DFT results

H at an interstitial site neighboring an Al-for-Y substitution in cubic Y$_{2}$O$_{3}$ in Ia$\bar{3}$ (charge +1, C1 symmetry, atom: the defect's H, with 1 O and 2 Y as neighbours) was studied in r²SCAN (remark: the structure may be metastable in r2SCAN), where its Einstein wavenumber ν̃_E in the stiffest direction with the remaining atoms held fixed equals 3186 cm^-1, its Einstein wavenumber along the intermediate principal axis (all other atoms fixed) equals 994 cm^-1 and its Einstein-oscillator wavenumber ν̃_E for one atom vibrating along its axis of smallest force constant in an otherwise rigid lattice equals 788 cm^-1. Within r²SCAN + a Boltzmann size-effect model, hcp Zn in P63/mmc (averaged over orientations, single crystal with fully diffuse surfaces) is found to have a thin-film resistivity at 295 K and 5 nm thickness of 16.2 μΩ cm, a thin-film resistivity at 295 K and 10 nm thickness of 11.8 μΩ cm, a thin-film resistivity at 295 K and 20 nm thickness of 9.45 μΩ cm and a thin-film resistivity at 295 K and 50 nm thickness of 7.98 μΩ cm.